Computed values

compound, system, theory, remark, result
one additional H atom incorporated in an amorphous Ta50Si20N30 matrix, "single-cell value, strongest binding site, Ta neighbor distances 1.88/1.91/1.95 Å, w/o ZPE", PBEsol on rescaled r2SCAN geometries, not checked against measurements; a learned potential made the glass, "solution energy at the most stable site (per atom, from H2 gas) -0.39 eV"
one additional F atom incorporated in an amorphous Ta50Si20N30 matrix, "single-cell value, strongest binding site, Ta neighbor distances 2.14/2.17/2.20 Å, w/o ZPE", PBEsol on rescaled r2SCAN geometries, "not checked against measurements; the glass itself settled at a site, which makes this unsure; a most stable site has a host atom moved to another place, and a lower one may have been missed; a learned potential made the glass", "solution energy at the most stable site (per atom, from F2 gas) -3.06 eV"
one additional Cl atom incorporated in an amorphous Ta50N32O18 matrix, "one cell, most stable site, distances to neighboring Ta atoms 2.47, 2.55, 2.75 and 2.77 Å, without ZPE correction", PBEsol on rescaled r2SCAN geometries, "not checked against measurements; a cell of the glass isn't fully settled; a most stable site has a host atom moved to another place, and a lower one may have been missed; a learned potential made the glass", "solution energy at the most stable site (per atom, from Cl2 gas) -1.85 eV"
one additional S atom incorporated in an amorphous Ta36Si14N50 matrix, "in one cell, at the most stable site, with nearby atoms Ta 2.42, Ta 2.44, Ta 2.47, Ta 2.51, N 2.72, N 2.75, Si 2.76 Å away, without zero-point energy", PBEsol on rescaled r2SCAN geometries, "not checked against measurements; a cell of the glass isn't fully settled; a most stable site has a host atom moved to another place, and a lower one may have been missed; a learned potential made the glass", "solution energy at the most stable site (per atom, from triplet S2 gas) -1.56 eV"
one additional Br atom incorporated in an amorphous Ru50Ta50 matrix, "in one cell, at the most stable site, with nearby atoms Ru 2.43, Ru 2.56, Ta 2.57, Ru 2.58, Ta 2.72, Ta 2.73 Å away, without zero-point energy", PBEsol on rescaled r2SCAN geometries, "not checked against measurements; a site's energy may be too low, if the glass itself settled; a learned potential made the glass", "solution energy at the most stable site (per atom, from Br2 gas) 1.12 eV"
one additional O atom incorporated in an amorphous Ru46W28N26 matrix, "one cell, most stable site, distances to neighboring W atoms 2.08, 2.09, 2.12 and 2.29 Å, without ZPE correction", RPBE on rescaled r2SCAN geometries, "not checked against measurements; a most stable site has a host atom moved to another place, and a lower one may have been missed; a learned potential made the glass", "solution energy at the most stable site (per atom, from triplet O2 gas) -1.59 eV"